At the HSE level, a Si dangling bond with three Si back-bonds near the SiO2/Si0.75Ge0.25(001) interface, the Si0.75Ge0.25 strained to Si (0.8 Å into the Si0.75Ge0.25 from interface 2, total charge 0, reaction: Si• + HCl → Si-Cl + H) (remark: one path at one site in one model; the released atom ends up bonded, not free; not checked against measurements) shows a relative energy of the initial state (zero: separated neutral dangling bond and HCl gas molecule) of 1.27 eV, a transition-state energy relative to the isolated neutral dangling bond and gas-phase HCl of 1.67 eV, an energy change from the isolated neutral dangling bond and gaseous HCl to the final state of 0.49 eV and a reaction energy from isolated reactants to isolated products of 1.26 eV.

At the LC-ωPBE level, a Si dangling bond (backed by two N and one O) near the interface of Si4O5N2 on Si(001) (1.9 Å into the amorphous Si4O5N2 from interface 1, total charge 0, reaction: Si• + HCl → Si-Cl + H) (remark: one path at one site in one model; an end point may not be fully relaxed; not checked against measurements) shows a relative energy of the initial state (zero: separated neutral dangling bond and HCl gas molecule) of -0.02 eV, a transition-state energy relative to the isolated neutral dangling bond and gas-phase HCl of 1.02 eV, an energy change from the isolated neutral dangling bond and gaseous HCl to the final state of 0.16 eV and a reaction energy from isolated reactants to isolated products of 0.08 eV.